DFT results

| Formula | Symmetry | Method | Calculated smallest direct gap [eV] |
|---|---|---|---|
| SrCaY4O8 | Amm2, No. 38 | mBJ | 4.537 |